Calculated properties

| Formula | Space group | Case | Functional | Remark | Result |
|---|---|---|---|---|---|
| free-standing HfO2 slab (parent phase: polar orthorhombic Pca21, orientation: (001), cation layers: 6) | - | polar axis ∥ c, 1×2 cell (52 Å²), F⁻ added on the (+) face and O→F substitution on the (−) face, 3 each per cell | LDA on r2SCAN+rVV10 geometries | not checked against measurements; it may have no barrier to the lower form; only metastable | E_vac at the face with positive polarisation charge referenced to E_vac at the face with negative polarisation charge -0.16 eV |
| gallium nitride | - | nitrogen on the gallium site (N_Ga), charge -2, spin 1, about C1 symmetry, nucleus: Ga with 4 N at 1.84 to 2.01 Å, 2.79 Å from the atom with the most spin | PBEsol on HSE06 geometries | the state is in doubt; the ground state is unsure | CQ(⁶⁹Ga) -32.1 MHz; integrated spin magnetization in the atom's Voronoi volume 0.004 electrons |
| amorphous InGaO_x (In/Ga = 3/1) | - | In atom (neighbours O at 2.05, 2.08, 2.11, 2.13 and 2.33 Å; nearest metal Ga at 2.99 Å; 3.94 Å from the defect) at interstitial H (charge +1; as a hydroxyl; nearest metals In at 2.4 Å, In at 2.6 Å, In at 2.6 Å, In at 2.8 Å and In at 2.9 Å) | HSE06 on r2SCAN geometries | such values missed their lab check, which had only other elements; a learned potential made the glass | ¹¹⁵In quadrupolar coupling constant C_Q 214 MHz; quadrupolar asymmetry 0.53 |
| hydroxylated α-Al2O3(0001) slab bearing 15.3 bridging OH per square nanometer of surface | - | band of the O-H stretch of OH bonded to two Al (the lower in wavenumber of 2 such; 3 modes per cell) at the reacting site before the step Ru(dmbd)(CO)3 → Ru(dmbd)(CO)2* + CO (dmbd = 2,3-dimethylbutadiene), 1.4 nm² surface cell | PBEsol | not checked against measurements | integrated IR absorption intensity per cell, polarised along the surface normal 21 km/mol |
| a-SiO2 surface at a coverage of 4.1 OH/nm² | - | loss peak (mostly the O-H stretch of hydrogen-bonded OH bonded to Si) in the infrared difference spectrum (after less before, reacting groups only, field normal to the surface, 20 cm-1 line width) of the step O-H* + O-HfI3* → (O)2HfI2* + HI (earlier: HfI4 binds at O-H and loses I as HI), 1.5 nm² surface cell | r2SCAN+rVV10 | such values missed their lab check in r2SCAN+rVV10; one small patch, and a learned potential made the glass; the product may have lower forms | harm. freq. 3540 cm^-1 |
| MgZn7Se8 | F-43m | Ir on Mg's site, an ordered alloy, in the growth that favours it most, with chemical potentials relative to the elements of 0 eV for Ir and -2.32 eV for Mg | r2SCAN with HSE06 band edges | the defect may not keep this charge in a larger cell; not checked against measurements | defect formation energy at the valence band maximum (q = -2) 7.36 eV |
| gas-phase abstraction from Ga(C2H5)3 by atomic bromine to form Ga(C2H4)(C2H5)2 and HBr | - | - | PBE0-D3(BJ)//ωB97X-D3(BJ) | - | molar reaction enthalpy ΔrH at T = 298 K 1.7 kJ mol⁻¹ |
| aluminum nitride | - | substitutional manganese impurity at the aluminum site (Mn_Al), charge 0, spin 2, about C3v symmetry, nucleus: Mn with 4 N at 1.91 to 1.99 Å, part of the defect and with the most spin | HSE06 | transition-metal guests' couplings missed their lab check; the orbital term is left out, and may be large | isotropic hyperfine constant a of ⁵⁵Mn -101 MHz; A_aniso(⁵⁵Mn) (A∥ = A_iso + 2A_aniso) -31.9 MHz |
| Mg- and W-codoped o-Hf0.5Zr0.5O2 (Pca2₁), Mg at 3.12% and W at 3.12% of the cation sublattice | - | stress-free, one SQS (Hf15Zr15MgWO64), homogeneous switching, polar layers become spacers and spacers become polar | r2SCAN+rVV10 | another path to the same state is lower | VTS per cation 35.60 Å^3; theoretical band gap Eg (at the transition state) 3.35 eV |
| uncovered (0001) face of ruthenium | - | Ta atom (bonded to 4 N, and to Ru of the surface) of intact adsorbed Ta(NtBu)(NEt2)3, 0.63 nm⁻² coverage | RPBE ΔSCF on r2SCAN+rVV10 geometries | not checked against measurements; less sure for a transition metal in a compound | core-level Ta 4f7/2 binding-energy shift (relative to Ta bonded to 4 N in gaseous Ta(NtBu)(NEt2)3, after adding the adsorbate-free surface's work function) -0.29 eV |
| bare Pnma-NiSi(010) (shortest cell edge along b) | - | surface Ni atom (bonded to 4 Si, and to N of the adsorbate; 0.4 Å above the adsorbate-free surface's top heavy atom) beside intact adsorbed Hf(NEtMe)4, 0.44 nm⁻² coverage | r2SCAN ΔSCF on r2SCAN+rVV10 geometries | its lab check passed, but had no case like this; the thin slab distorts; the surface is metastable, as it has a lower form; its calibration, in a metal, may not carry over | binding energy of the Ni 2p3/2 photoemission line (zero at the Fermi level, calibrated using one measured line) 853.10 eV |
| gaseous ZnEt2(AsH3) | - | name: (arsine)diethylzinc | G0W0@ωB97X-D3(BJ)//ωB97X-D3(BJ) | not checked against measurements | binding energy of occupied level 14, counted from the highest, with levels of like energy grouped 19.6 eV; binding energy of occupied level 15, counted from the highest, with levels of like energy grouped 21.0 eV; binding energy of occupied level 16, counted from the highest, with levels of like energy grouped 23.4 eV |
| aqueous cleavage of the Si-O bond of Si(C(CH3)3)(OH)2-OSiH3 (a cluster model of a low-k film or a silane's monolayer) by HF with H3O⁺ | - | 3 extra explicit H2O, [preassociated etchant] = 1 M, associative alternative to the lowest-energy path found | LC-ωPBE-D3(BJ)/SMD//B3LYP-D4 | this method missed its lab check | Gibbs energy of activation at 25 °C taken as the largest increase from the reactants or any preceding minimum 80.3 kJ mol⁻¹ |
| an O vacancy with Mg in place of Hf beside it near the interface of monoclinic HfO2(001) on amorphous SiO2 | - | 0.7 Å into the monoclinic HfO2 from interface 1 | HSE06 | one site in one model; a hybrid's energy for a metal is a doubtful reference; not checked against measurements | passivation reaction energy (negative if exothermic) exchanging atoms with hcp Mg and hcp Hf (Fermi level at mid-gap of monoclinic HfO2) 2.34 eV |
| diffusion of the pair of substitutional Mg and a vacancy on Ti sites along the (011) twin boundary in C54 TiSi2 | - | with a the shortest axis and c the longest | PBEsol | not checked against measurements | segregation energy relative to the same defect in bulk TiSi2 (negative = favourable) -1.12 eV |
| Rh(Me-amd)(CO)2 adsorbed on Rh(111) precovered with 1.9 Me-amd per nm² | - | 1.57 nm² cell, Me-amd: N,N'-dimethylacetamidinate | optB88-vdW//rev-vdW-DF2 | the same calculation in rev-vdW-DF2 missed its lab check on clean surfaces | Ead (negative = bound) -3.43 eV |
| free-standing Hf0.5Zr0.5O2 slab (parent phase: polar orthorhombic Pca21, orientation: (001), cation layers: 6) | - | P along c, Hf and Zr in alternate planes, 1×2 periodicity, 2 OH⁻ on the positive polar surface and 2 H⁺ on the negative polar surface, doping 2 Ga_Hf and 1 V_O per 53 Å², dopant sites in the top cation layer of the positive polar surface | one-shot HSE06 on r2SCAN+rVV10 orbitals and geometries | not checked against measurements; sensitive to the arrangement of H; the k-mesh can miss a band edge | ionization energy (IE) of the surface toward which the polarization points 7.52 eV; IP (P⁻ surface) 6.46 eV; χ (P⁺ surface) 2.38 eV; electron affinity E_vac − EC on the side with negative bound polarization charge 1.32 eV; theoretical band gap Eg (counting any surface states) 5.14 eV |
| HZO | Pc | substitutional yttrium impurity at the zirconium site next to a substitutional gallium impurity at the hafnium site (Y_Zr–Ga_Hf), defect with net charge 0 in the polar orthorhombic polymorph, (001) planes occupied alternately by hafnium and zirconium | r²SCAN | such values missed their lab check | defect-induced change in the 1s binding energy of one oxygen atom 1.2 Å from the center of the defect (initial-state model, relative to the perfect crystal) -0.22 eV; defect-induced change in the 1s binding energy of one oxygen atom 1.5 Å from the center of the defect (initial-state model, relative to the perfect crystal) 2.38 eV; defect-induced change in the 1s binding energy of one oxygen atom 2.0 Å from the center of the defect (initial-state model, relative to the perfect crystal) 2.66 eV; initial-state O 1s BE shift vs. pristine bulk (one atom at 2.7 Å from the defect center, lower-valued of 2 distinct environments there) -0.34 eV; initial-state chemical shift of the oxygen 1s binding energy, referenced to the perfect lattice, for the atom with the higher value of 2 distinct kinds lying 2.7 Å from the centre of the defect -0.28 eV; defect-induced change in the 1s binding energy of one oxygen atom 2.8 Å from the center of the defect (initial-state model, relative to the perfect crystal) -0.01 eV |
| conversion of surface-bound SiH3N(C(CH3)(NCH(CH3)2))(CH(CH3)2) to surface-bound SiH2N(C(CH3)(NCH(CH3)2))(CH(CH3)2) plus one hydrogen adatom on the cobalt/silicon-terminated (100) face of CoSi | - | - | harmonic transition-state theory on rev-vdW-DF2 | this method missed its lab check on barriers; a lower, chelated state may have been missed; it probably has a faster way to split | log10 kf(200 °C) in s⁻¹ 8.3; log10 kf(300 °C) in s⁻¹ 9.2; log10 kf(400 °C) in s⁻¹ 9.9 |
| bare Ge(100), with buckled dimers (p(2×2)) | - | surface Ge atom (bonded to 3 Ge, and to C of the adsorbate; 0.4 Å below the adsorbate-free surface's top heavy atom) beside reacted Pt(MeCp)Me3 (split into C8H13Pt (on Ge) and CH3 (on Ge)), coverage 0.78 per nm² | HSE06 ΔSCF on r2SCAN+rVV10 geometries | its lab check passed, but had no case like this; a 3p hole stands in for the 3d one; other products may be lower | Ge 3d5/2 BE (vs. E_vac of the adsorbate-free surface, one-point calibration to experiment) 33.56 eV; Ge 3d5/2 CLS relative to the substrate component -0.26 eV |
| β-silicon nitride | P63/m | rhodium interstitial (Rh_i), charge -2, spin 1/2, about C3h symmetry, nucleus: N with 3 Si at 1.73 to 1.78 Å and 1 Rh at 2.55 Å, 2.55 Å from the atom with the most spin, mean of 3 alike | DD-PBE0 on HSE06 geometries | this charge is never the stable one | ¹⁴N isotropic hyperfine coupling constant 16.2 MHz; dipolar hyperfine coupling T of ¹⁴N (A∥ = A_iso + 2T) 2.72 MHz; e²Qq/h (¹⁴N) -1.67 MHz; integrated spin magnetization in the atom's Voronoi volume 0.056 electrons |
| amorphous InGaO_x (In/Ga = 2/1) | - | O atom (bonded to 3 Ga; 3.96 Å from the defect) at interstitial H (charge -1; as H on metal; nearest metals Ga at 1.6 Å, In at 2.5 Å, In at 2.8 Å, In at 3.0 Å and Ga at 3.2 Å) | r²SCAN | not checked against measurements; a learned potential made the glass; usually not the lowest form at this charge; without the cell's charged background, about 0.2 eV higher per unit of positive charge; with the core hole its sign may differ | initial-state O 1s core-level binding energy shift relative to the O average in the defect-free film 0.46 eV; initial-state chemical shift of the O 1s XPS binding energy from the same atom's defect-free value 0.00 eV |
| monoclinic zirconium dioxide | P21/c | substitutional manganese impurity at the zirconium site (Mn_Zr), charge -1, spin 2, about C1 symmetry, nucleus: O with 1 Mn at 1.89 Å and 2 Zr at 2.06 to 2.15 Å, 1.89 Å from the atom with the most spin | r2SCAN on HSE06 geometries | - | CQ(¹⁷O) -3.10 MHz; integrated spin magnetization in the atom's Voronoi volume 0.017 electrons |
| V_O in a-InGaZnO4 | - | O-site coordination 2 In + 1 Ga + 1 Zn, mean of 5 sites | HSE06 | a learned potential made the glass; not checked against measurements; the RPA puts such levels lower in energy; some of its traps are shallow in r2SCAN, and may ionise in a larger cell | trap depth Ec − Et (2+/0) -0.08 eV; CTL (+2/0) depth from the CBM, including any downhill hop at each charge -0.29 eV |